Task: estimate the r²SCAN result for iron-site ruthenium in FeNi6Rh [P4/mmm] (1 in 4).
Answer: N(E) within ~0.4 eV of EF 1.014 states/eV per atom, spin polarisation of the electronic states near the Fermi level -64.48 %, total magnetization of the cell 33.3 Bohr magnetons and maximum local spin moment 3.163 Bohr magnetons

Q: What does r2SCAN+rVV10 give for germanium-site tantalum in Ge3Ti5 [P6_3/mcm] (1 in 12)?
A: The N(E) within ~0.4 eV of EF is 0.745 states/eV per atom.

Q: What does r²SCAN give for iridium-site platinum in Ga4IrRu2Sr [R-3m] (1 in 4)?
A: The N(E) within ~0.4 eV of EF is 0.475 states/eV per atom.

Q: What does PBEsol give for a neutral Ag vacancy in Sr5Pd2Ag [Fmmm] (32-atom cell) (remark: doubtful: it relaxed to a cell whose proportions differ from the given one's by over 8%)?
A: The N(E) within ~0.4 eV of EF is 0.620 states/eV per atom.